First-principles data

| compound | space group | system | functional | remark | result |
|---|---|---|---|---|---|
| gaseous Mo(iPr)Cl5 | - | name: pentachloro(isopropyl)molybdenum | ωB97M-V without VV10//ωB97X-D3(BJ) | not checked against measurements | mean static electronic polarizability 24.7 Å³ |
| low quartz (SiO₂) | - | F–B defect pair (F_O–B_Si), minimum-energy configuration at every charge state | HSE06 | not checked against measurements | lowest principal value of the elastic dipole (positive if it expands the crystal) (charge 0) -3.6 eV; middle principal value of the elastic dipole (positive if it expands the crystal) (charge 0) -2.8 eV; highest principal value of the elastic dipole (positive if it expands the crystal) (charge 0) 3.2 eV |
| amorphous Si2N2O with 1.7 NH2, 3.4 OH and 3.4 NH per nm² | - | surface Si atom (bonded to 4 N; 3.4 Å below the surface's top heavy atom) | PBEsol ΔSCF on r2SCAN+rVV10 geometries | its lab check passed, but had no case like this; one small patch, and a learned potential made the glass; the surface is metastable, as it has a lower form | core-level Si 2p3/2 binding energy (from the vacuum level, calibrated to one measured line) 106.67 eV; core-level Si 2p3/2 binding-energy shift (relative to the substrate's own line) 0.21 eV |
| amorphous HfO2 with 6.7 OH per nm² | - | O atom (in Cl4MoO; bonded to Mo) of reacted MoOCl4 (split into Cl3MoO (on O) and Cl (on Hf)), coverage 0.84 per nm² | r2SCAN ΔSCF on r2SCAN+rVV10 geometries | its lab check passed, but had no case like this; one small patch, and a learned potential made the glass; other products may be lower; less sure, as electrons probably drifted into a level that the hole pulls down | core-level O 1s binding energy (from the vacuum level of the adsorbate-free surface, calibrated to one measured line) 536.14 eV; core-level O 1s binding-energy shift (relative to the substrate's own line) 1.79 eV; final-state (screening) part of the O 1s shift (relative to the substrate's own line) -0.34 eV |
| the gas-phase silylation YCl3 + SiH4 → Y(SiH3)Cl2 + HCl | - | - | r2SCAN-D4//ωB97X-D3(BJ) | not checked against measurements | reaction enthalpy at 298 K 232.0 kJ/mol |
| gas-phase dissociation AgCp → Ag + Cp | - | - | ωB97M-V//ωB97X-D3(BJ) | not checked against measurements | bond dissociation energy at 0 K 1.56 eV |
| a-InGaZnO₄ (cooling rate 3 K/ps) | - | O atom (bonded to 4 In at 2.15 to 2.35 Å), melt-quench model no. 5, without defects | HSE06 on r2SCAN geometries | such values missed their lab check; a learned potential made the glass | quadrupole coupling C_Q of ¹⁷O 3.18 MHz |
| SiCl₃I on the mixed nickel/silicon-terminated NiSi (111) surface | - | - | optB88-vdW//rev-vdW-DF2 | the same calculation in rev-vdW-DF2 missed its lab check | adsorption energy (negative if bound) -0.67 eV; formation energy (against HCl(g), SiH4(g), HI(g) and H2(g)) -3.76 eV |
| the gas-phase reaction Al(C2H5)2(acac) → Al(CH3C(O)CHC(CH2)O)(C2H5) + C2H6 | - | acac: acetylacetonate | PBE0-D3(BJ) | - | magnitude of the transition state's imaginary frequency 1443 cm-1; C-H distance in the transition state (breaking bond) 1.459 Å; Al-C distance in the transition state (breaking bond) 2.152 Å; C-H distance in the transition state (forming bond) 1.462 Å |
| Pd₃LaS₄ | Pm-3n, no. 223 | r2SCAN-relaxed structure | r2SCAN + SOC + Boltzmann transport with a constant relaxation time | the same calculation in r2SCAN missed its lab check on Hall coefficients for a constant mean free path; the mean Hall coefficient's sign depends on the scattering that is assumed | ordinary weak-field Hall coefficient at 295 K (negative if electron-like) -5.14 ×10⁻¹⁰ m³/C |
| short-circuited Ru(0001)/Pca2_1-HfO₂(111)/Ru(0001) heterostructure | - | 4 cation planes thick, hcp Ru strained to fit the film, abrupt single-domain model, polarization counted from cubic fluorite, at the interface that the polarization points toward | r2SCAN+rVV10 | not checked against measurements | areal density of contacts from the film's O to the electrode's Ru 6.7 per nm²; shortest length of contacts from the film's O to the electrode's Ru 2.05 Å; mean length of contacts from the film's O to the electrode's Ru 2.10 Å; areal density of contacts from the film's Hf to the electrode's Ru 31.2 per nm²; shortest length of contacts from the film's Hf to the electrode's Ru 2.95 Å; mean length of contacts from the film's Hf to the electrode's Ru 3.34 Å |
| decomposition of adsorbed SiHOH to adsorbed SiOH and adsorbed H on the silicon-terminated (10-11) face of hexagonal MoSi₂ | - | - | rev-vdW-DF2 | the saddle has no imaginary mode on a rigid slab | Si-H distance in the transition state (breaking bond) 1.95 Å; net Bader charge on the adsorbate in the transition state -0.13 e; zero-point correction to the forward barrier -0.08 eV |
| rutile-type TiO₂ with 2 substitutional Sc on the Ti sublattice and 1 vacancy on the O sublattice per 8-formula-unit cell | - | (110) film commensurately strained to a SnO₂ substrate, minimum-energy configuration among those examined, Cm symmetry, ideal rutile axes ordered a ≤ b | GGA-PBEsol | the same calculation in PBEsol on the r2SCAN+rVV10 structure missed its lab check; for one orientation of the dopants | optical permittivity along a 5.62; optical permittivity along b 5.66; optical permittivity along c 6.37 |
| Si(100)-(2×1) with 0.5 ML OH and 0.5 ML H (one of each on every dimer, OH all on one side of the row) | - | band of the scissor of CH2 bonded to C and N (mixed with the antisymmetric deformation of CH3 bonded to C; antisymmetric deformation of CH3 bonded to N; 2 modes per cell) at the reacting site after the step O-H* + Hf(NEtMe)4 → O-Hf(NEtMe)3* + HNEtMe, lateral cell size 1.2 nm² | r2SCAN+rVV10 | the product may have lower forms | harmonic wavenumber (intensity-weighted mean) 1491 cm-1; harmonic wavenumber with D in place of H 1092 cm-1 |
| SiH3Cl adsorbed on bare NiAl(110) | - | coverage 1.08 per nm², intact | vdW-DF2 | the same calculation in r2SCAN+rVV10 missed its lab check; partly dissociated, with a bond stretched by over 18%; at best metastable, as a reacted form is lower in r2SCAN+rVV10 | adsorption energy (negative if bound) 0.11 eV |
| strontium-doped tetragonal ZrO₂ (space group P42/nmc) with Sr on 3.12% of its cation sites and compensating vacancies on 1.56% of its O sites | - | -2% biaxial strain relative to the polar phase's (001) plane, lowest-energy orientation for this phase, one Zr₃₁SrO₆₃ SQS cell | GGA-PBEsol | not checked against measurements | calculated band gap (counting any defect levels) 3.82 eV |